First-principles data

Crystal & Symmetry & System & Method & Remark & Result \\
\hline
WSSe & Pnma & two-dimensional (2D) nanosheet, 2 layers & rMS-RPBEl & - & E$_{vac}$ − E$_{VBM}$ 5.04 eV \\
Pd$_3$Te$_2$ & R32 & Pd$_{Te}^{0}$, 35-atom cell & DFT-r2SCAN & - & density of states N(E) averaged over approximately E$_F$ ± 0.4 eV 0.483 states/eV per atom \\
LiYPo$_2$ & R-3m & - & DFT-HSE06 & - & ΔE$_f$ -1.28 eV/atom \\
Cu4Al3 & R3m & (11-20) surface, 6.8 Å film & HISS & doubtful: it includes the strain energy of another functional's geometry & surface energy γ 1.20 J m⁻² \\